Task: estimate the CCSD(T)//PBE0-D3(BJ) result for the gas-phase reaction AlMe2(NiPr2) → AlHMe2 + iPrN=CMe2 (remark: not checked against measurements; the saddle lies below the separated products).
Answer: single-step enthalpy barrier at 298 K 134.3 kJ mol⁻¹

Q: What does a collision-limit estimate on r2SCAN-D4//PBE0-D3(BJ) with Lindemann falloff give for the gas-phase reaction Mo((CH3)3CN)2(N(CH3)2)2 → Mo((CH3)3CN)2(N(CH3)2) + N(CH3)2 (remark: not checked against measurements)?
A: The log10(k_max / s⁻¹) at 300 °C in 100 Pa N2, with k_max an upper bound on the rate constant is -6.7.

Task: estimate the TASK on r2SCAN geometries result for Ge (Fd-3m) doped with 0.463 at.% substitutional As (2.0×10²⁰ cm⁻³) (neutral dopants on a regular lattice, r2SCAN cell of the dopant-free crystal, SOC off, L valley used for the CBM) (remark: not checked against measurements; the sampled k-points may miss some valleys).
Answer: EF − EC (undoped host with the same number of electrons in jellium) 0.200 eV

Q: What does r2SCAN-D4//ωB97X-D3(BJ) give for the dissociative attachment process e + RhF2(OH) → F⁻ + RhF(OH) in the gas phase (remark: not checked against measurements)?
A: The thermodynamic threshold (T = 0 K) is 0.25 eV.

Q: What does ωB97M-V//ωB97X-D3(BJ) give for the gas-phase dissociative ionization e⁻ + ZnMe(dmae) → ZnMe⁺ + dmae + 2 e⁻ (dmae: 2-dimethylaminoethoxo) (remark: not checked against measurements)?
A: The thermodynamic threshold (T = 0 K) is 11.45 eV.

Q: What does transition-state theory on rev-vdW-DF2//r2SCAN+rVV10 give for the reaction F* + BuSH → SBu* + HF (BuSH = butanethiol) on amorphous HfO2 with 6.7 F per nm² (1.19 nm² cell, gas at 10 Pa) (remark: this method missed its lab check on sticking probabilities; one patch of a glass that a learned potential made; the slab has a lower form)?
A: The base-10 logarithm of the reactive sticking coefficient, 250 °C is -10.4.

Task: estimate the r2SCAN+rVV10 result for one HF molecule on a suspended pristine bilayer of hexagonal SiO2 (in its well within the opening).
Answer: average in-plane displacement of the opening's nearest atoms away from the guest -0.08 Å, maximum displacement d_max of any atom in the sheet 0.18 Å and total magnetic moment μ_tot (spin contribution) 0.00 Bohr magnetons

Task: estimate the r2SCAN-D4//ωB97X-D3(BJ) result for the gas-phase dissociation CH2CN → CN + CH2 (parent molecule: cyanomethyl radical) (remark: not checked against measurements).
Answer: energy required to break the bond at T = 0 K 5.91 eV

Q: What does harmonic transition-state theory on optB88-vdW//rev-vdW-DF2 give for CH3N(CH2)CH3* → CH3N(CH)CH3* + H* on the Al-terminated Al3Ti(110) surface (remark: the same calculation in rev-vdW-DF2 missed its lab check on barriers)?
A: The log10 of the forward rate coefficient in s⁻¹ at 200 °C is 3.8, the log10 of the forward rate coefficient in s⁻¹ at 300 °C is 5.4, the log10 of the forward rate coefficient in s⁻¹ at 400 °C is 6.6 and the log10(k_rev/s⁻¹) at 300 °C, per site at unit coverages is 9.6.

Q: What does optB88-vdW//rev-vdW-DF2 give for the surface reaction Mo(C6H6)(ads) → Mo(ads) + C6H6(ads) on Mo(110) (O precoverage 10.7 nm⁻²) (slab cell with a surface area of 1.12 nm²) (remark: the same calculation in rev-vdW-DF2 missed its lab check on clean surfaces' barriers; the layer rearranges into a higher form than its reference, and a lower one may exist; the layer has a lower arrangement that the search missed; only an estimate, as no saddle converged)?
A: The reverse Ea relative to isolated adsorbed products is 1.02 eV.

Q: What does PBEsol on HSE06 geometries give for the Si vacancy (V(Si)) in Si2N2O (disilicon dinitride oxide) (space group Cmc2_1) (charge -1, spin 1/2, about C1 symmetry, nucleus: O with 2 Si at 1.63 to 1.81 Å, 3.05 Å from the atom with the most spin) (remark: this charge is never the stable one)?
A: The a_iso(¹⁷O) is -8.94 MHz, the ¹⁷O dipolar hyperfine coupling T (A∥ = a_iso + 2T) is -2.86 MHz, the eQV_zz/h at the ¹⁷O nucleus is -5.86 MHz and the spin density integrated over the atom's Voronoi cell is 0.018 electrons.

Q: What does PBE0-D3(BJ) give for the gas-phase reaction ReCp(C2H4)(CO)2 → ReCp(C2H4)(CO) + CO?
A: The r(Re-C), leaving ligand, reactant geometry is 1.894 Å, the summed Wiberg-Mayer bond order to the departing ligand is 1.19, the relaxed stretching force constant of the bond being broken is 406 N/m, the Σq_Bader over the atoms of the leaving ligand, reactant state is -0.34 e and the vertical electronic dissociation energy (unrelaxed fragments) is 339 kJ mol⁻¹.

Task: estimate the r2SCAN meta-GGA result for cubic cadmium(II) telluride.
Answer: maximum phonon frequency (216-site supercell, no LO-TO splitting) 158 1/cm

Task: estimate the transition-state theory on optB88-vdW//r2SCAN+rVV10 result for HfI4 adsorbed on a full inhibitor layer of butanethiol (bound by BuSH → C4H9S* + ½ H2; 5.7 per nm²), less one molecule per cell, on clean Ru(0001) surface (at a gas pressure of 10 Pa, in a 1.57 nm² simulation cell) (remark: not checked against measurements; it binds more strongly between the inhibitors; rates may be too high at low temperature; with estimated vibrations).
Answer: log10(θ) at adsorption-desorption equilibrium for the intact molecule, 250 °C, reactions ignored -5.6

Q: What does r2SCAN ΔSCF on HSE06 geometries give for a Ga atom (bonded to 6 O at 1.95 to 2.05 Å; 4.0 Å into the amorphous In3GaZn2O8 from the interface) in a stack of HfO2 on In3GaZn2O8 (both amorphous) (remark: atoms' shifts narrowly missed their lab check; one small model of the interface)?
A: The Ga 2p binding energy shift relative to the average inside the amorphous In3GaZn2O8 is 0.05 eV.

Task: estimate the harmonic transition-state theory on rev-vdW-DF2 result for N(CH3)2(a) → CH3NCH2(a) + H(a) on the Ir(111) facet (remark: this method missed its lab check on barriers).
Answer: log10 of the forward rate coefficient in s⁻¹ at 200 °C 9.7, log10 of the forward rate coefficient in s⁻¹ at 300 °C 10.3, log10 of the forward rate coefficient in s⁻¹ at 400 °C 10.7 and log10(k_rev/s⁻¹) at 300 °C, per site at unit coverages 5.0

Task: estimate the r2SCAN-D4//ωB97X-D3(BJ) result for the gas-phase dissociative ionization e⁻ + IrCp(CO)(py) → IrCp(CO) + pyridine⁺ + 2 e⁻ (py: pyridine) (remark: not checked against measurements; a ground state's spin is unsure).
Answer: thermodynamic threshold (T = 0 K) 10.67 eV

Q: What does rev-vdW-DF2 give for Y adsorbed on free-standing single-layer 2H-MoS2 (remark: the same atoms are lower as another defect; not checked against measurements)?
A: The binding energy of the free neutral atom to the sheet (positive if bound) is 2.57 eV.

Task: estimate the transition-state theory on rev-vdW-DF2//r2SCAN+rVV10 result for the reaction AlMe2(OiPr) → AlC4H10O* + CH3* (AlMe2(OiPr) = isopropoxodimethylaluminium) at a full inhibitor layer of bis(dimethylamino)dimethylsilane (bound by SiMe2(NMe2)2 → SiC4H12N* + C2H6N*; 1.3 per nm²), less one molecule per cell, on clean W(110) surface (at a gas pressure of 10 Pa, in a 1.48 nm² simulation cell) (remark: not checked against measurements; the product can fall back, so it assumes a further step that takes 1 s; with estimated vibrations).
Answer: log10 of the net rate per site in s⁻¹ at 150 °C, ignoring competing reactions 3.4, log10 of the net rate per site in s⁻¹ at 250 °C, ignoring competing reactions 2.7 and log10 of the net rate per site in s⁻¹ at 350 °C, ignoring competing reactions 2.3

Q: What does r2SCAN with semicore states give for an O atom (bonded to 1 In and 2 Ga at 1.84 to 2.11 Å) (the higher in coupling of 2 such) in low-density amorphous InGaZnO4 (4.75 g/cm³) (defect-free, melt-quenched sample 5) (remark: such values missed their lab check; a learned potential made the glass)?
A: The ¹⁷O quadrupole coupling C_Q (eQV_zz/h) is 5.38 MHz.

Task: estimate the a collision-limit estimate on ωB97M-V//PBE0-D3(BJ) result for the gas-phase reaction SnCl2(NH2)2 → SnCl(NH2)2 + Cl (remark: not checked against measurements).
Answer: upper limit of log10 k∞ (k∞ in s⁻¹) at 200 °C -23.6, upper limit of log10 k∞ (k∞ in s⁻¹) at 300 °C -16.5 and upper limit of log10 k∞ (k∞ in s⁻¹) at 400 °C -11.5

Task: estimate the rev-vdW-DF2 result for BH adsorbed on Ni(111) (slab cell with a surface area of 0.85 nm²).
Answer: work function at a coverage of 18.9 per nm² 5.16 eV, average QTAIM (Bader) charge per adsorbate at 18.9 nm⁻² 0.05 e, work function at a coverage of 21.2 per nm² 4.66 eV and average QTAIM (Bader) charge per adsorbate at 21.2 nm⁻² 0.02 e

Q: What does PBEsol on r2SCAN+rVV10 geometries give for a freestanding (011)-oriented Hf0.5Zr0.5O2 thin film 8 cation layers thick, cut from the ferroelectric orthorhombic Pca2_1 phase (c-axis polarization, plane-by-plane Hf/Zr alternation, top and bottom each with 3 × (2 F in place of one O) per 37 Å² cell) (remark: not checked against measurements; includes the effect of the field from its faces' net charge)?
A: The excess energy normalised to surface area, averaged over both sides, taking the crystal and free HF and H2O at 0 K as zero is -0.651 J m-2 and the E_form referenced to monoclinic P21/c bulk and free molecular HF and H2O at 0 K is -135.1 meV per cation.

Task: estimate the HSE06 on r2SCAN geometries result for the recoil ejection of SiF from the surface of (111)-oriented Si slab terminated with one H per top atom and then given 5.2 F-for-H substitutions per nm² (SiF with 3 Si-Si bonds to the surface given a translational kick straight out along the normal, its Si starting 1.62 Å under the highest atom, in a 1.15 nm² cell at 0 K) (remark: the same calculation in r2SCAN missed its lab check on differences between elements' cohesive energies).
Answer: ΔE for removal of neutral SiF to infinity (all atoms frozen) 6.30 eV